Simulation summary

monoclinic ordered BaZn$_{1.5}$Cd$_{0.5}$O$_{3}$ (C2) by r2SCAN -> average high-frequency dielectric constant 4.480, directionally averaged long-wavelength refractive index 2.117
Y2ZrO5 (Cmcm) by r2SCAN+D3(BJ) -> average high-frequency dielectric constant 4.149, directionally averaged long-wavelength refractive index 2.037
rhombohedral ordered In$_{0.4}$Al$_{0.6}$As$_{0.6}$P$_{0.4}$ (R3m), (0001) biaxial strain, ε$_{∥}$ = +1%, ε$_{⊥}$ = 0 by PBEsol (remark: doubtful) -> average high-frequency dielectric constant 10.40, directionally averaged long-wavelength refractive index 3.226
Ba2TlO3Br (P4/nmm) by GAM (remark: doubtful) -> average high-frequency dielectric constant 4.958, directionally averaged long-wavelength refractive index 2.227
monoclinic GeSe$_{2}$O$_{6}$ (P2$_{1}$/c) by PBEsol -> average high-frequency dielectric constant 3.669, directionally averaged long-wavelength refractive index 1.915
orthorhombic BaO$_{3}$ (Aea2) by AM05 -> average high-frequency dielectric constant 3.165, directionally averaged long-wavelength refractive index 1.779
tetragonal Na$_{2}$CsSbSe$_{4}$ (I$\bar{4}$2m) by PBEsol -> average high-frequency dielectric constant 4.720, directionally averaged long-wavelength refractive index 2.173
monoclinic MgSrBaP$_{2}$ (Cm) by r2SCAN+D4 -> average high-frequency dielectric constant 7.216, directionally averaged long-wavelength refractive index 2.686
orthorhombic ordered Cd$_{0.25}$Mg$_{0.75}$Se$_{0.25}$Te$_{0.75}$ (Amm2) by PBEsol (remark: doubtful) -> average high-frequency dielectric constant 6.133, directionally averaged long-wavelength refractive index 2.476
tetragonal Al$_{2}$CaTe$_{4}$ (P4/nbm), -1% biaxial strain parallel to (001) by PBEsol (remark: doubtful) -> average high-frequency dielectric constant 8.952, directionally averaged long-wavelength refractive index 2.992
tetragonal Ga$_{3}$CuP$_{2}$S$_{2}$ (P$\bar{4}$m2) by PBEsol (remark: doubtful) -> average high-frequency dielectric constant 10.01, directionally averaged long-wavelength refractive index 3.164
tetragonal MgK$_{2}$GeO$_{4}$ (I$\bar{4}$) by PBEsol -> average high-frequency dielectric constant 2.854, directionally averaged long-wavelength refractive index 1.689, birefringence n$_{∥}$ − n$_{⊥}$ relative to the optic axis -0.010
triclinic ZnCsSbBrCl$_{5}$ (P1) by PBEsol -> average high-frequency dielectric constant 3.311, directionally averaged long-wavelength refractive index 1.820
monoclinic B$_{2}$Al$_{2}$PAs$_{3}$ (Cm) by PBEsol (remark: doubtful) -> average high-frequency dielectric constant 10.84, directionally averaged long-wavelength refractive index 3.293
RbK2LaBr6 (R3), -0.5% biaxial strain in the (0001) plane by r2SCAN+D3(BJ) -> average high-frequency dielectric constant 2.551, directionally averaged long-wavelength refractive index 1.597, birefringence n$_{∥}$ − n$_{⊥}$ relative to the optic axis -0.001
hexagonal silicon(IV) oxide (P6$_{3}$22), applied [11$\bar{2}$0]–[1$\bar{1}$00] shear of +1.12% by r2SCAN (remark: doubtful: the cells may differ in a second way, such as a distortion that only some of them made, so their differences needn't come from the stated change) -> average high-frequency dielectric constant 2.089 [lab value: unstrained SiO2 (α-quartz, P3121): electronic permittivity = 2.4]
triclinic ordered CaAs$_{0.25}$P$_{2.75}$ (P1) by PBEsol (remark: doubtful) -> average high-frequency dielectric constant 12.40, directionally averaged long-wavelength refractive index 3.521
Na2CdSnTe4 (I-4) by PBEsol (remark: doubtful) -> average high-frequency dielectric constant 6.715, directionally averaged long-wavelength refractive index 2.591
monoclinic Li$_{4}$RbCsBr$_{6}$ (C2/m), in the CsRbLi$_{4}$Cl$_{6}$ lattice by PBEsol -> average high-frequency dielectric constant 3.403, directionally averaged long-wavelength refractive index 1.845
β-gallium sesquioxide, +3% biaxial strain parallel to (010) by r2SCAN+D3(BJ)-ATM -> average high-frequency dielectric constant 3.863, directionally averaged long-wavelength refractive index 1.966 [lab value: unstrained Ga2O3 (C2/m): electronic permittivity = 3.7 (from n squared), refractive index = 1.93]
tetragonal NbRb$_{2}$SeCl$_{5}$ (I4mm), at 4 GPa by HLE16 -> average high-frequency dielectric constant 3.548, directionally averaged long-wavelength refractive index 1.884
trigonal AgYSeS (P3m1), SL with (m, n) = (1, 1) by r2SCAN -> average high-frequency dielectric constant 6.658, directionally averaged long-wavelength refractive index 2.580, birefringence n$_{∥}$ − n$_{⊥}$ relative to the optic axis -0.007
chalcopyrite CuBS$_{2}$ by r2SCAN -> average high-frequency dielectric constant 7.784, directionally averaged long-wavelength refractive index 2.790
monoclinic ZnSn$_{2}$PbS$_{4}$ (Cm), +3% biaxial strain parallel to (100) by PBEsol (remark: doubtful) -> average high-frequency dielectric constant 11.86, directionally averaged long-wavelength refractive index 3.444